HfS2Se4Zr2 [P3m1, No. 156], at 3 GPa by r²SCAN+D3(BJ) => volumetric change -7.030 %
Al4As3In3P4 [R3m, No. 160], at 3 GPa by DFT-HSE06 => volumetric change -3.659 %
ThOsH6 [R-3m], at 6 GPa by DFT-r2SCAN => volumetric change -4.990 %
ordered AlP0.5Sb0.5 [R3m, No. 160], at 4 GPa by DFT-r2SCAN => volumetric change -5.115 %
GeSSeSn [R3m, No. 160], at 1 GPa by DFT-r2SCAN => volumetric change -3.404 %
BiBrCa4Te2 [I4/mmm, No. 139], at 2 GPa by DFT-HSE06 => volumetric change -5.159 %
Au2CaGa2Sc [P-3m1, No. 164], at 2 GPa by DFT-r2SCAN => volumetric change -2.624 %
IMgO6Tl [P312, No. 149], at 12 GPa by DFT-HSE06 => volumetric change -7.177 %
As2Ga3N [P3m1, No. 156], at 1.5 GPa by DFT-PBEsol => volumetric change -1.716 %
V8Pd [I4/mmm], at 4.5 GPa by DFT-r2SCAN => volumetric change -2.141 %
As2STe2 [R-3m, No. 166], at 4 GPa by rev-vdW-DF2 => volumetric change -7.748 %
ordered Sr0.5Ca0.5O [P4/mmm, No. 123], at 4 GPa by DFT-r2SCAN => volumetric change -3.502 %